Calculated properties

Ru2BaP2 in I4/mmm by RPBE → density of states within about 0.2 eV of the Fermi energy 0.351 states/eV per atom
Zn4Pt6Co2Si3 in Cmcm by DFT (PBE) → maximum site-projected spin moment 1.490 μB